Computed values

the aqueous cleavage of the Si-N bond of Si(NH2)2(OH)-NH2 (a cluster model of silicon nitride) by two HF (3 further explicit waters, etchant at 1 mol/L, its parts already together, an alternative to the lowest path found, associative path) was studied in LC-ωPBE-D3(BJ)/SMD//B3LYP-D4 (remark: this method missed its lab check; ωB97M-V's Si-N barriers are far below those from measured etch rates), where its maximum Gibbs energy rise from the reactants or any minimum to a later transition state at 25 °C equals 49.9 kJ/mol. the aqueous-phase oxidation of Si(OH)3-GeH3 (a cluster representing SiGe) at the Si-Ge bond by the ClO⁻ ion (+3 explicit H2O, 1 M etchant, 1-step oxidation) was studied in ωB97M-V/C-PCM//B3LYP-D4 (remark: this method missed its lab check; only the oxidant's O transfer was searched, and its Cl transfer may be much faster; ωB97M-V's barriers for Ge and SiGe are far above those from measured etch rates), where its maximum Gibbs energy rise from the reactants or any minimum to a later transition state at 25 °C equals 37.2 kJ/mol and its log10 of the per-bond transition state theory rate in s⁻¹ at 25 °C in 1 M etchant equals 6.3. the aqueous cleavage of the Si-O bond of Si(CH=CH2)(CH3)2-OSiH3 (a cluster model of a silylated oxide or low-k film) by water (competing associative path, not the lowest found, 3 extra explicit waters, pure water) was studied in ωB97M-V/SMD//B3LYP-D4 (remark: this method missed its lab check), where its maximum Gibbs energy rise from the reactants or any minimum to a later transition state at 25 °C equals 140.4 kJ/mol. aqueous Si–Si hydrolysis of the silicon model cluster SiH2(SiH3)–SiH3 (extra explicit H2O: 2, medium: pure water, mechanism: direct with no adduct) was studied in ωB97M-V/C-PCM//B3LYP-D4 (remark: this method missed its lab check), where its maximum Gibbs energy rise from the reactants or any minimum to a later transition state at 25 °C equals 161.7 kJ/mol and its log10 of the reaction rate per bond in 1/s from the Eyring equation for pure water at 25 °C equals -15.5.